First-principles data

[PET-OMat-S (machine-learned potential)] Eu1 Se4 Si1 Zn1 (space group Ama2, No. 40), (010) in-plane biaxial strain of +1%: strain energy Es = 0.997 meV atom⁻¹, average in-plane stress (σxx + σyy)/2 (tensile > 0) = 0.550 GPa
[PET-OMat-S+D3(BJ) (machine-learned potential)] Hf3 O8 Zr1 (space group Amm2, No. 38), (001) in-plane biaxial strain of +1.5%: strain energy Es = 8.797 meV atom⁻¹, average in-plane stress (σxx + σyy)/2 (tensile > 0) = 8.277 GPa